Computed values

According to DFT (r2SCAN), a Ga atom (bonded to 5 O at 1.85 to 2.25 Å) in amorphous In-Ga oxide (In:Ga = 1:1) (defect-free, quenched sample 5) (remark: such values missed their lab check; a learned potential made the glass) has a ⁷¹Ga quadrupole coupling constant (C_Q) of -12.1 MHz and an EFG tensor asymmetry of 0.55.